DFT results

Ni adatom on free-standing monolayer GaSe
functional: HSE
most positive stable charge state: 1 e
minimum stable defect charge q_min: -1 e

AlCl2F(ads) → AlCl2(ads) + F(ads) on Al-terminated Al3Ta(110)
functional: harmonic transition-state theory on RPBE//rev-vdW-DF2
200 °C forward rate constant, log10(k/s⁻¹): 6.2
300 °C forward rate constant, log10(k/s⁻¹): 7.4
400 °C forward rate constant, log10(k/s⁻¹): 8.3
log10(k_rev/s⁻¹) at 300 °C, per site at unit coverages: 12.5
log10 of the fraction of gas-phase collisions with the surface that lead to reaction at 300 °C: 0.0